ordered Mg₀.₆Zn₀.₄O (Immm, orthorhombic); revTPSS (remark: doubtful: it includes the strain energy of another functional's geometry); formation energy -2.21 eV per atom
Mg₂BaO₃ (Immm, orthorhombic); PBEsol; formation energy -2.72 eV per atom
CoGeSi (F-43m); HSE06 (remark: doubtful: it includes the strain energy of another functional's geometry); formation energy -0.10 eV per atom
Fr2BaSrF6 (Fm-3m); TPSS (remark: doubtful: it includes the strain energy of another functional's geometry); formation energy -3.35 eV per atom
Ga₅PBi₃Sb (R3m, rhombohedral); r²SCAN+SOC; formation energy -0.07 eV per atom
AuRuF₆ (R3̄, rhombohedral); HSE06 (remark: not the ground state); formation energy -1.51 eV per atom
InSnSb (F-43m); HSE06; formation energy 0.24 eV per atom
Ag₂SrGeSi (I4mm, tetragonal); PET-OMat-S (machine-learned potential); formation energy -0.32 eV per atom
MnAs₂ (Pnnm, orthorhombic); PBEsol; formation energy -0.26 eV per atom
AlAu₅Cd (P4/mmm, tetragonal); r2SCAN; formation energy -0.24 eV per atom
ordered Sn₀.₁Ge₀.₁Si₀.₈ (Cm, monoclinic); SCAN (remark: doubtful: it includes the strain energy of another functional's geometry); formation energy 0.06 eV per atom
Zn₂Pb₂S₃Se (P3m1, trigonal); r2SCAN; formation energy -0.65 eV per atom